formula  system  method  remark  smallest-magnitude principal value of the ⁶⁹Ga hyperfine tensor [MHz]  gallium-69 hyperfine parameter along the principal axis of second-strongest coupling [MHz]  largest-magnitude principal value of the ⁶⁹Ga hyperfine tensor [MHz]
wurtzite GaN  substitutional O on the N site complexed with a N vacancy defect, charge +1, spin 1/2, about Cs symmetry, nucleus: Ga with 3 N at 1.94 to 1.97 Å, 3.12 Å from the atom with the most spin, mean of 2 alike  hybrid DFT (HSE06)  the isotropic part lacks core polarization  594  596  690